DFT results

Compound	System	Theory	Remark	In 1s BE shift (initial state only) vs. mean In BE of the defect-free film [eV]
low-density a-InGaZnO4 model with ρ = 5.24 g·cm⁻³	In atom (neighbours O at 2.10, 2.14, 2.17, 2.19, 2.25 and 2.33 Å; nearest metal Zn at 3.00 Å), defect-free, quenched sample 2	r²SCAN	not checked against measurements; a learned potential made the glass	-0.07